Compound, Case, Theory, Remark, Result
reaction Mo((CH3)3CN)2(N(CH3)2)2* → Mo(CH3C(CH2)(CH3)N)((CH3)3CN)(N(CH3)2)2* + H* on Mo(110) precovered with 11.4 Si per nm², lateral cell area: 1.75 nm², harmonic transition-state theory on r²SCAN+rVV10//rev-vdW-DF2, "the same calculation in rev-vdW-DF2 missed its lab check on clean surfaces' barriers; the surface itself rearranges; may be too fast, as any rise to the separated fragments isn't counted", log10 of the forward rate coefficient in s⁻¹ at 200 °C -0.9; log10 of the forward rate coefficient in s⁻¹ at 300 °C 1.5; log10 of the forward rate coefficient in s⁻¹ at 400 °C 3.2
Ru(CH3)(CO)* → Ru(CO)* + CH3* on Ru(0001), -, harmonic transition-state theory on RPBE//rev-vdW-DF2, -, log10 of the forward rate coefficient in s⁻¹ at 200 °C 5.5; log10 of the forward rate coefficient in s⁻¹ at 300 °C 6.7; log10 of the forward rate coefficient in s⁻¹ at 400 °C 7.6; base-10 logarithm of the per-site reverse rate constant in s⁻¹ at 300 °C and unit coverages 9.7